Simulation summary

formula; space group; case; theory; remark; result
CoGa2Hf6; No. 189; under an applied pressure of 8 GPa; HSE06 hybrid DFT; -; DOS within ~0.2 eV of EF 0.750 states/eV per atom
ψ-Au3In2; -; -; rSCAN; -; DOS within ~0.2 eV of EF 0.258 states/eV per atom
PdPtSi; No. 129; -; r2SCAN meta-GGA; -; "DOS within ~0.2 eV of EF 0.177 states/eV per atom; relative energy E_rel (reference: Pnma structure) 87.34 meV per atom"
CoSc2Ta; No. 44; -; AM05; -; "DOS within ~0.2 eV of EF 0.927 states/eV per atom; average electron speed at the Fermi level 2.516 10⁵ m/s"
CaHgGe; P4/nmm; -; vdW-DF-C09; -; DOS within ~0.2 eV of EF 0.260 states/eV per atom
Hf2InN; P63/mmc; -; LDA (VWN); -; DOS within ~0.2 eV of EF 0.360 states/eV per atom
VNb5Sn2; P-4m2; +1.6% biaxial strain in the (100) plane, other dimensions held; DFT (PBEsol); doubtful: the cells may differ in a second way, such as a distortion that only some of them made, so their differences needn't come from the stated change; "DOS within ~0.2 eV of EF 1.399 states/eV per atom; E_strained − E_unstrained 8.405 meV per atom; mean in-plane stress (negative in compression) 5.503 GPa"
BiScZr; No. 139; -4.5% biaxial strain in (110), no Poisson relaxation; DFT (PBEsol); -; "DOS within ~0.2 eV of EF 0.876 states/eV per atom; E_strained − E_unstrained 72.49 meV per atom; mean in-plane stress (negative in compression) -12.39 GPa"
CSc2; No. 164; -; r2SCAN meta-GGA; -; "DOS within ~0.2 eV of EF 0.770 states/eV per atom; average electron speed at the Fermi level 2.187 10⁵ m/s"
C4Nb2SiZr; No. 156; -; MS-PBEl; -; DOS within ~0.2 eV of EF 0.190 states/eV per atom
Cu3Ni3Sn2; Pm; +1.2% biaxial strain in the (010) plane; DFT (PBEsol); -; "DOS within ~0.2 eV of EF 0.499 states/eV per atom; E_strained − E_unstrained 2.667 meV per atom; mean in-plane stress (negative in compression) 2.757 GPa"
Ni2AuAgIn4; P2/m; -; WC; -; DOS within ~0.2 eV of EF 0.426 states/eV per atom